Simulation summary

HISS predicts that an O vacancy near the interface of SiO2 on Si3N4 (model 2) (4.2 Å deep in the a-SiO2 layer measured from interface 1, bonded to 2 Si) (remark: one site in one model; a metastable level in HSE06; the same calculation in HSE06 missed its lab check) has a transition level above valence band of amorphous Si3N4 (+2/+1) of 1.62 eV.